Compound & Space group & System & Theory & Result & expt. \\
\hline
triclinic In2TeO5 & #2 & - & r2SCAN+rVV10 & calculated direct gap E_g^dir 2.97 eV & - \\
trigonal In5ON4 & #164 & - & Meep, on r2SCAN & extinction ratio of the wire-grid polariser at a wavelength of 193 nm 30.1 dB; transmittance of the wire-grid polariser at a wavelength of 193 nm 29 % & - \\
HgGe5Si2SbAs & C2 & (010) surface & r2SCAN meta-GGA & surface formation energy 0.05 J m⁻² & - \\
hexagonal ZnMoN2 & #186 & (10-10) slab & r2SCAN meta-GGA & surface formation energy 2.05 J m⁻² & - \\
orthorhombic CsZnInAs2 & #62 & wavelength: 850, thickness: 1500, diameter: 30, bias: 3, gap: HSE06, bands: hse06 & a photodiode's simulation (drift-diffusion, with HSE06's gap and carriers and r2SCAN's spectrum) & photodiode 3 dB bandwidth 26.12 GHz; quantum efficiency under 850 nm illumination 100 %; product of 3 dB bandwidth and QE 26.02 GHz; photodiode saturation current density 3344.4 A/cm² & - \\
Ag2Cr3Hf4Si3O24 & C2 & - & HSE06 hybrid DFT & calculated direct gap E_g^dir 2.27 eV & - \\
orthorhombic KLiMgSiS4 & #29 & - & r2SCAN+rVV10 & cell volume per atom 22.0 A^3/atom & - \\
orthorhombic NiCrTiS4 & #74 & - & r2SCAN meta-GGA & bulk modulus K 88 GPa & - \\
α-V2O5 & Pmmn & temperature: 300 & r2SCAN+rVV10 & c-axis lattice thermal conductivity at room temperature from the Boltzmann transport equation with r2SCAN 3.67 W m⁻¹ K⁻¹ & thermal conductivity 4.4 W/(m K) (298 K) \\
orthorhombic ZnInNS & #31 & temperature: 300, grain: 20 & r2SCAN+rVV10 & c-axis lattice thermal conductivity at room temperature from the Boltzmann transport equation with r2SCAN 24.51 W m⁻¹ K⁻¹ & - \\
Mo2MnB2 & P4/mbm & (301) surface & r2SCAN meta-GGA & surface formation energy 3.24 J m⁻² & - \\
Hg2GaTe3I & Cm & - & r2SCAN meta-GGA & ε_elec from r2SCAN 8.53 & - \\
tetragonal Co2AlGe2 & #129 & - & r2SCAN+rVV10 & largest atom-resolved magnetic moment 0.80 μ_B; saturation magnetisation μ_0M_s 0.00 T; absolute DOS spin polarization at E_F 0.00 %; magnetic energy difference ΔE = E_other − E_FM (lowest-energy other order) -4 meV per magnetic atom & - \\
tetragonal B2AsP & #115 & - & HSE06 hybrid DFT & calculated E_g 1.80 eV & - \\
orthorhombic YAlS3 & #40 & - & r2SCAN+rVV10 & formation enthalpy -1.79 eV atom⁻¹ & - \\
trigonal KCu2ScB2S6 & #147 & gap: HSE06, wavelength: 589, thickness: 500 & an independent-particle absorption spectrum (r2SCAN, shifted to HSE06's gap) & calculated blueshift of the optical absorption onset from the electronic band gap 0.13 eV; real part of the complex refractive index at 589 nm 2.43; double refraction for 589 nm light 0.514 & - \\
rhombohedral Sc2VMoC4 & #166 & - & r2SCAN meta-GGA & formation enthalpy -0.54 eV atom⁻¹ & - \\
orthorhombic Be3MoN4 & #31 & - & r2SCAN meta-GGA & dimensionless Fröhlich parameter α (electrons) 1.23; large electron polaron binding energy 136.2 meV; phonon-renormalised electron mass (Fröhlich polaron) 2.078 m_e; mode-averaged longitudinal polar-optical phonon energy 109 meV; ε_∞ (polaron model input) 6.45; static dielectric constant used in the polaron calculation 14.1 & - \\
monoclinic Pb7Bi4Te11Se2 & #12 & - & r2SCAN+rVV10 & theoretical density 7.86 g cm⁻³; energy above the lowest-energy combination of other phases 26 meV atom⁻¹; crystal binding energy relative to isolated atoms 3.11 eV atom⁻¹ & - \\
triclinic RaSiO3 & #2 & - & r2SCAN meta-GGA & magnetic moment 0.00 μB/atom & - \\
hexagonal Ba3GaN3 & #176 & temperature: 300 & Boltzmann equation in PET-MAD, on a structure that the potential relaxed and DFT didn't & orientationally averaged κ_ph at room temperature from the BTE with MLIP force constants 2.26 W m⁻¹ K⁻¹; MLIP-BTE lattice thermal conductivity κ_L in the best-conducting direction at room temperature 3.22 W m⁻¹ K⁻¹; LTC in the most thermally resistive direction at room temperature from the phonon Boltzmann equation with MLIP force constants 1.78 W m⁻¹ K⁻¹; max-to-min anisotropy ratio of the phonon thermal conductivity at room temperature from BTE calculations with a machine-learned force field 1.81; isotropic average of κ_l at room temperature in the absence of isotopic disorder (MLFF-based Boltzmann transport calculation) 2.27 W m⁻¹ K⁻¹; mean frequency-normalised phonon linewidth at room temperature from MLIP-based Boltzmann transport 3.41 % & - \\
hexagonal V3MoN4 & #194 & - & r2SCAN meta-GGA & elastic shear modulus 248 GPa; Young's modulus (Y) 594 GPa & - \\
GaHf4Ge3Te4 & P-42m & - & phonons alone in r2SCAN, at 300 K & r2SCAN electron mean free path at room temperature 14.8 nm & - \\
orthorhombic nitrosyl fluoroborate ((NO)(BF4)) & #19 & - & r2SCAN+D3 & magnetic moment 0.00 μB/atom & - \\